Simulation summary

α-manganous sulfate was studied in LAK, where its formation energy equals -1.81 eV/atom. In the lab, MnSO4 (Cmcm) shows a formation enthalpy of -254.6 kcal/mol, or -1.8401 eV/atom (298 K, evaluated from literature data). L10 HgPt was studied in BEEF-vdW, where its formation energy equals 0.15 eV/atom.